{"formula": "Re at the Σ13 (510)[001] symmetric tilt grain boundary in bcc Mo", "case": "substituting for Mo 1.6 Å from the boundary plane, one solute atom per 0.76 nm²", "xc": "DFT (r2SCAN)", "remark": "this method missed its lab check", "solute binding energy relative to a substitutional site in bulk Mo, negative if bound [eV]": -0.04}